Calculated properties

According to DFT (PBE), a neutral Si-on-Ge antisite in Si2CGe (P-4m2) (under -1% of biaxial strain in the (001) plane (on the ordered crystal's own axes), 32-atom cell) has an average outward breathing displacement of the defect's nearest neighbours of -0.037 Å and a maximum host-atom displacement Δr_max of 0.037 Å.